{"compound": "wurtzite GaN", "space_group": "P63mc", "system": "Ni on Ga's site, charge 0, spin 3/2, about C3v symmetry, nucleus: Ga with 4 N at 1.94 to 1.96 Å, 3.17 Å from the atom with the most spin, mean of 3 alike, the lower in isotropic coupling's size of 2 such", "method": "DD-PBE0 on HSE06 geometries", "remark": "the isotropic part lacks core polarization", "⁶⁹Ga isotropic hyperfine coupling [MHz]": -2.44, "axial hyperfine coupling constant b of ⁶⁹Ga (with A∥ = a + 2b) [MHz]": 0.92}